1. LaNiSb (I4_1md, no. 109): r2SCAN mean atomic volume 23.9 Å³/atom
2. La2NiP (Cmcm, no. 63): r²SCAN+rVV10 mean atomic volume 26.0 Å³/atom
3. FrCrF6 (C2/m, no. 12): r²SCAN+U mean atomic volume 18.3 Å³/atom
4. CsZr2Cl7 (P2_1/m, no. 11): r²SCAN+rVV10 mean atomic volume 27.5 Å³/atom